Calculated properties

Tl2PbBr4 (Cc, No. 9) | r2SCAN+rVV10 | volume: 31.8 Å³ per atom
KUOsO6 (F-43m) | r2SCAN meta-GGA | volume: 14.5 Å³ per atom